{"formula": "Cs3SO4H", "sg": "P-43m", "case": "+2% uniaxial strain along [111], other dimensions held", "xc": "DFT (PBEsol)", "electron effective mass m* [m_e]": 0.52}
{"formula": "HfCdO3", "sg": "R-3", "case": "on the lattice of CaHfO3", "xc": "hybrid DFT (HSE06)", "electron effective mass m* [m_e]": 0.43}
{"formula": "MoBiN3", "sg": "Ama2", "xc": "DFT (PBEsol)", "electron effective mass m* [m_e]": 0.39}
{"formula": "Sc2LuAl3O9", "sg": "P3m1", "xc": "DFT (r2SCAN)", "electron effective mass m* [m_e]": 0.80}
{"formula": "C18H15NO2", "sg": "P2_1", "case": "at 1.5 GPa", "xc": "HSE06+D3", "electron effective mass m* [m_e]": 1.94}
{"formula": "Ba4GeTeIBr", "sg": "Imma", "case": "Imma order with 100% unlike pairs", "xc": "DFT (PBEsol)", "electron effective mass m* [m_e]": 0.20}
{"formula": "C6H2B2Cl2Se4", "sg": "P-1", "case": "-3% biaxial strain in the (001) plane", "xc": "DFT (LDA)", "remark": "doubtful", "electron effective mass m* [m_e]": 1.32}
{"formula": "GeCO4", "sg": "I-4", "xc": "DFT (PBEsol)", "electron effective mass m* [m_e]": 0.62}